Computed values

v2-sregTM predicts that a (100)-oriented Y2AuSi2 surface in P4/mbm, #127 (thickness t = 10.2 Å) has an E_vac − E_F of 3.14 eV.

BEEF-vdW gives a (110)-oriented Ca5ZnIn4 surface in P4/mmm, #123 (thickness t = 10.7 Å) (remark: doubtful: the cells may differ in a second way, such as a distortion that only some of them made, so their differences needn't come from the stated change) an E_vac − E_F of 3.36 eV.

TM predicts that a (10-10) film of Hf2Ni4ZnIn (about 7 Å thick, with Pt for the outermost Ni) has an E_vac − E_F of 4.51 eV.

GGA-PBEsol gives a (11-20)-oriented dhcp iron(I) hydride surface in P63/mmc, #194 (thickness t = 3.9 Å) an E_vac − E_F of 3.86 eV.

r²SCAN predicts that the (10-10) surface of TiNbFe4 in P-3m1 (4.0 Å film) (remark: doubtful) has an E_vac − E_F of 4.17 eV.

GGA-PBEsol gives a (100)-oriented Au6Cu3Ga2 surface in P-1, #2 (thickness t = 9.1 Å) an E_vac − E_F of 4.82 eV.

LDA gives the (110) surface of PuTe in Fm-3m (10.9 Å film) an E_vac − E_F of 3.34 eV.

GGA-PBEsol predicts that a (110)-oriented CoSn4 surface in I41/acd, #142 (thickness t = 8.7 Å) has an E_vac − E_F of 4.29 eV.